* TMGa precursor adsorbed on a bare (100)-oriented TaC substrate, coverage 0.78 per nm², intact: rev-vdW-DF2 shortest bond from adsorbate Ga to surface C 2.15 Å